Crystal  Case  Theory  Height of its centre of mass above the sheet's mid-plane [Å]  in-plane radial distance r of the center of mass from the defect center [angstrom]  Angle between the line from the molecule's N to the mean of its H and the normal that points away from the sheet [degrees]  net molecular charge (Bader) [e]  d_min(N_mol–H_sheet) [angstrom]  l_max of the N-H bonds in the molecule [angstrom]
one NH3 molecule on free-standing monolayer h-BN with a 16-atom hole (four rings, fused as in pyrene) whose 10 rim atoms each carry one H  the relaxed defect's two sides differ, and one is called the upper, in its physisorption well on the upper side on the way in  r2SCAN+rVV10  1.02  1.19  48  0.02  2.42  1.017